{"formula": "magnesium platinum oxide (MgPtO3)", "sg": "P6_322", "xc": "evGW0@r²SCAN", "calculated minimum direct band gap [eV]": 4.600}
{"formula": "C26H16Se2", "sg": "P2/c", "xc": "rVV10", "remark": "without LO-TO splitting", "highest optical phonon frequency at Γ [cm⁻¹]": 3111}